DFT results

Ca5B3O9F in Cm
functional: DD-r²SCANH
calculated electronic band gap: 8.1 eV

rhombohedral Mg2Cd5STe6 in R3m
functional: DFT-PBEsol
calculated electronic band gap: 0.4 eV

monoclinic NiV2O6 (nickel metavanadate) in C2/m
functional: DFT-HSE06
calculated electronic band gap: 3.7 eV

InGa3P3As in Amm2
functional: DFT-HSE06
calculated electronic band gap: 1.7 eV

tetragonal CeMnSi in P4/nmm
functional: HSEsol
calculated electronic band gap: 0.0 eV

cubic ScIr2In in Fm-3m
functional: WC+SOC
calculated electronic band gap: 0.0 eV

rhombohedral Sc4S in R-3m
functional: HSEsol
calculated electronic band gap: 0.0 eV

MnP-type palladium monosilicide, -2% (001) biaxial strain
functional: optB88-vdW
calculated electronic band gap: 0.0 eV
experiment: unstrained PdSi (B31, Pnma): band gap = 0 eV (a metal, no gap)

4H-zinc sulphide, ε_[11-20] = -2.4%, uniaxial
functional: DFT-HSE06
calculated electronic band gap: 3.4 eV
experiment: unstrained ZnS (4H, P63mc): band gap = 3.85 eV

monoclinic NaGeH in P21/m, with the lattice vectors of NaSnH
functional: MS2
calculated electronic band gap: 0.0 eV

orthorhombic NbW in Cmmm, under 10 GPa
functional: PBEsol+DMFT
calculated electronic band gap: 0.0 eV

rhombohedral Ge2Si3C2 in R3m, under 4 GPa
functional: DFT-HSE06
calculated electronic band gap: 0.0 eV